First-principles data

Formula	Symmetry	System	Method	Surface energy σ [J/m²]
orthorhombic CuBiSCl2	Cmcm	(100)-oriented surface, film thickness 4.0 Å	PET-MAD-S 1.6 (machine-learned potential)	0.2